Simulation summary

LAK on r2SCAN geometries predicts that a Zn atom (bonded to 4 O at 1.96 to 2.14 Å) in low-density amorphous InGaZnO<sub>4</sub> (5.24 g/cm³) (pristine structure from quench run 5) (remark: such values missed their lab check; a learned potential made the glass) has a ⁶⁷Zn C_Q of 18.8 MHz.

transition-state theory on HSE06-D3(BJ)//r2SCAN+rVV10 gives the reaction pyrrole → NC4H4* + H* (by N-H scission) on a-Al<sub>2</sub>O<sub>3</sub> with an OH site density of 7.2 sites/nm² (1.11 nm² surface unit cell, gas-phase pressure of 10 Pa) (remark: r2SCAN+rVV10 missed its lab check on sticking probabilities; includes a surface proton's move; one patch of a glass that a learned potential made; the product can fall back, so it assumes a further step that takes 1 s; the slab has a lower form; with estimated vibrations) a log10(r<sub>net</sub> / s⁻¹) per site at 150 °C, competing reactions neglected of -17.0, a log10(r<sub>net</sub> / s⁻¹) per site at 250 °C, competing reactions neglected of -16.4, a log10(r<sub>net</sub> / s⁻¹) per site at 350 °C, competing reactions neglected of -16.0 and a log10(r<sub>net</sub> / s⁻¹) per site at 450 °C, competing reactions neglected of -15.7.

LAK predicts that tetragonal YB<sub>2</sub>C<sub>2</sub> [P4/mbm] (geometry optimized at the r²SCAN level) has a specific Sharvin conductance, (001) plane of 0.537 ×10¹⁵ S/m², a specific Sharvin conductance, (100) plane of 0.498 ×10¹⁵ S/m², a specific Sharvin conductance, (110) plane of 0.504 ×10¹⁵ S/m², a specific Sharvin conductance, (101) plane of 0.500 ×10¹⁵ S/m² and a specific Sharvin conductance, (111) plane of 0.505 ×10¹⁵ S/m².

r²SCAN gives a Ga atom (bonded to 4 O; to 5 O without the defect; 2.91 Å from the defect) at interstitial H (charge -1; as a hydroxyl; nearest metals In at 2.4 Å, In at 2.5 Å, Ga at 2.9 Å, Ga at 2.9 Å and In at 3.1 Å) in a-InGaZnO (In:Ga:Zn = 4:2:3) (remark: not checked against measurements; a learned potential made the glass; it may ionize in a larger cell; metals trap two of the electrons, and in HSE06 such forms are almost never as stable as charge +1; includes a lasting rearrangement of the glass; without the cell's charged background, about 0.2 eV higher per unit of positive charge; with the core hole its sign may differ) a Ga 1s binding energy shift without final-state effects, relative to the Ga average in the defect-free film of 0.22 eV and a ΔE<sub>B</sub>(Ga 1s, initial state) with respect to the same site in the defect-free cell of 0.22 eV.

ωB97M-V//r2SCAN+rVV10 gives Ti(OMe)4 adsorbed on bare anatase TiO2(101) (molecularly adsorbed at 0.86 per nm²) (remark: not checked against measurements; counts from the monomer, though the vapour can be largely dimers) an adsorbate binding energy E<sub>b</sub> (more negative = stronger binding) of -2.68 eV.

PBE0-D3(BJ)//ωB97X-D3(BJ) predicts that the gas-phase dissociation NHtBu → NtBu + H (parent molecule: tert-butylaminyl radical) (remark: not checked against measurements) has a bond dissociation energy (BDE) at 0 K of 3.56 eV.

r2SCAN+rVV10 predicts that single Sn atom on suspended single-layer GaS with one V_S in the top face (transition-state structure for through-plane migration across the sheet) has an energy cost of deforming the sheet of 5.03 eV.

PBEsol predicts that the Σ3 (111) symmetric tilt grain boundary about the [1-10] axis in CsCl-type NiAl, with S substituting for Ni (segregant areal density 1.76 nm^-2) (remark: not checked against measurements) has a most-stable-site segregation energy, bulk NiAl same-site reference, negative when bound of -1.36 eV.

r2SCAN+rVV10 predicts that the reaction MoO2Cl2 → MoOCl2* + O* at a full inhibitor layer of methanethiol (bound by MeSH → CH3S* + ½ H2; 7.8 per nm²) on bare Mo(110) surface (1.54 nm² supercell) (remark: not checked against measurements; the top may be a constrained point on the way into the layer) has a transition-state level, with the zero of energy at the separated reactants of -0.49 eV and a transition-state destabilization by the inhibitor (positive if raised), inhibited minus uninhibited surface at their respective best sites of 4.67 eV.

rev-vdW-DF2 gives Al–ligand bond breaking on Al-terminated Al<sub>3</sub>Ti(110) (Al(N(CH<sub>3</sub>)<sub>2</sub>)(C<sub>2</sub>H<sub>5</sub>)* → Al(N(CH<sub>3</sub>)<sub>2</sub>)* + C<sub>2</sub>H<sub>5</sub>*) (remark: this method missed its lab check; the top lies below the separated reactants or products) an activation energy from the adsorbed reactant of 0.88 eV.

HSE06 (relaxed in HSE06) predicts that O_i defect in amorphous In-Ga-Zn oxide, cation ratio In:Ga:Zn = 3:1:1 (at a site where it rests at charge 0 as a peroxide ion, with O bonded to Ga at 1.95 Å, Zn at 2.14 Å, In at 2.30 Å, and O bonded to Zn at 2.09 Å, In at 2.26 Å, In at 2.43 Å) (remark: a learned potential made the glass; not checked against measurements, and a related check on crystals missed; the RPA puts such levels lower in energy; one site in one model; includes a lasting rearrangement of the glass) has a (0/-2) level's depth below the conduction band minimum of 0.83 eV.

r2SCAN+rVV10 gives a surface Ru atom (bonded to 6 Al and 4 Ru, and to 2 C of the adsorbate; 0.2 Å above the adsorbate-free surface's top heavy atom) beside intact adsorbed tricarbonyl(1,3-cyclohexadiene)ruthenium on bare RuAl (110) substrate (coverage = 1.00/nm2) a min. Ru-Al bond distance of 2.59 angstrom, a distance from Ru to its farthest bonded Al neighbor of 2.74 angstrom, a shortest Ru-Ru bond distance of 2.92 angstrom, a max. Ru-Ru bond distance of 3.12 angstrom, a shortest Ru–C bond length to the adsorbate of 2.05 angstrom and a d<sub>max</sub>(Ru–C) to the adsorbate of 2.17 angstrom.

ωB97X-D3(BJ) predicts that gaseous Te(SiH3)2⁻ (doublet, anion of: bis(silyl)tellurium) has a shortest Te–Si bond length (central atom to ligand) of 2.419 angstrom, a longest centre–ligand distance r<sub>max</sub>(Te–Si) of 2.994 angstrom and an angle subtended at Te by two Si atoms of 80 degrees.

scalar-relativistic r2SCAN predicts that an isolated Mg⁰–Zr⁰ atom pair (energetically lowest electronic state obtained) has a gap from the lowest to the next electron configuration found with the atoms 2.4 Å apart of 0.46 eV and a gap from the lowest to the next electron configuration found with the atoms 2.6 Å apart of 0.29 eV.

HSE06 predicts that P<sub>Hf</sub> in CdI2-type hafnium disulfide (remark: this charge state isn't settled) has a shortest P–S bond length, q = +1 of 2.26 angstrom, an off-center displacement of P (charge state +1) of 0.00 angstrom, a shortest P–S bond length, q = -1 of 2.40 angstrom and an off-center displacement of P (charge state -1) of 0.01 angstrom.

RPBE//rev-vdW-DF2 predicts that the reaction Ru(EtCp)2(g) + 28 N2O(g) → Ru(s) + 14 CO2(g) + 9 H2(g) + 28 N2(g) (remark: this method missed its lab check, putting depositions too far uphill) has a ΔE<sub>elec</sub> of reaction of -64.88 eV, a Gibbs reaction energy at 200 °C, all gases at 1 bar each of -82.47 eV, a Gibbs reaction energy at 300 °C, all gases at 1 bar each of -85.54 eV and a Gibbs reaction energy at 400 °C, all gases at 1 bar each of -88.68 eV.

transition-state theory on ωB97M-V//r2SCAN+rVV10 predicts that the reaction CCTBA → Co2(CO)5(C6H10)* + CO (CCTBA = dicobalt hexacarbonyl tert-butylacetylene) on amorphous SiO2 with 4.1 OH per nm² (1.45 nm² cell, gas at 10 Pa) (remark: r2SCAN+rVV10 missed its lab check on sticking probabilities; a lower path may exist; its electronic state is in doubt; one patch of a glass that a learned potential made; the saddle may be that of another motion; the slab has a lower form) has an activation energy of the reaction from the adsorbed state, from the local Arrhenius slope at 250 °C of 1.50 eV, a log10(k/s⁻¹) from the adsorbed state at 250 °C of 0.7, a log10 of the rate constant of the reverse reaction in s⁻¹ at 250 °C of 9.9 and a lg of the reactive collision probability at the surface at 250 °C of -8.8.

HSE06 predicts that interstitial H in non-crystalline Ga-Zn oxide of metal ratio Ga:Zn = 1:1 (mean over sites, E<sub>F</sub> = E<sub>CBM</sub>, vs. ½H<sub>2</sub>) (remark: a learned potential made the glass; not checked against measurements) has an E^f (q = +1) of -0.09 eV and a formation energy in charge state -1 (hydride configurations only for charge -1) of 0.58 eV.

ωB97M-V//r2SCAN+rVV10 predicts that the reaction Al(NMe3)* + 3 F* → AlF3(NMe3)(g) at the added Al atom (originally bonded to 5 F) on α-AlF3(01-12) with one added AlF3 unit (1.92 nm² cell) (remark: not checked against measurements; a state may be metastable) has an energy change on desorption of the etch product of 2.53 eV.

r2SCAN ΔSCF on r2SCAN+rVV10 geometries predicts that a surface Pd atom (bonded to 9 Pd, and to Si of the adsorbate; 0.1 Å above the adsorbate-free surface's top heavy atom) beside the adsorbed product of the step SiMe3(NMe2) → SiMe3* + NMe2* on pristine Pd(111) (coverage = 0.95/nm2) (remark: its lab check passed, but had no case like this; the product may have lower forms) has an E<sub>B</sub>(Pd 3d5/2) (E<sub>F</sub> = 0, calibrated to one experimental line) of 335.96 eV, a Pd 3d5/2 core-level shift with respect to the substrate line of 0.88 eV, an initial-state Pd 3d5/2 chemical shift referenced to the substrate signal of 0.30 eV and a Pd 3d5/2 final-state shift vs. the substrate line of 0.58 eV.

HSE06 gives Re<sub>Hf</sub> in m-hafnium oxide (chemical potentials referenced to the elemental phases) (remark: a hybrid suits this metal reservoir poorly; not checked against measurements) a formation energy E<sub>f</sub> of the defect with charge -1 for a Fermi level at the top of the valence band of 12.40 eV and a formation energy E<sub>f</sub> of the defect with charge -3 for a Fermi level at the top of the valence band of 22.57 eV.

CCSD(T)//ωB97X-D3(BJ) predicts that the gas-phase ion-pair formation e⁻ + c-C4H6F2 → C4H6F⁺ (SMILES F[C]1CCC1) + F⁻ + e⁻ (parent molecule: 1,1-difluorocyclobutane) (remark: not checked against measurements) has an E<sub>th</sub> (thermochemical, 0 K) of 8.98 eV.

transition-state theory on HSE06-D3(BJ)//r2SCAN+rVV10 gives the reaction N-H* + SiMe3(NMe2) → N-SiMe3* + HNMe2 (SiMe3(NMe2) = (dimethylamino)trimethylsilane) on amorphous Si<sub>2</sub>N<sub>2</sub>O surface terminated with 1.7 NH<sub>2</sub>, 3.4 OH and 3.4 NH groups per nm² (1.18 nm² surface unit cell, gas-phase pressure of 10 Pa) (remark: r2SCAN+rVV10 missed its lab check on sticking probabilities; its edge-sharing tetrahedra may be unusually reactive; one patch of a glass that a learned potential made; the slab has a lower form; with estimated vibrations) a log10(k/s⁻¹) from the adsorbed state at 250 °C of -0.7.

r2SCAN+rVV10 gives Ga-for-W substitution in a freestanding 2H-phase WS<sub>2</sub> monolayer (remark: a lower bound, as the guest's own compounds aren't counted; not checked against measurements) a W-rich formation energy for charge state q = 0, with gallium supplied from solid Ga of 4.61 eV and a S-rich formation energy for charge state q = 0, with gallium supplied from solid Ga of 2.06 eV.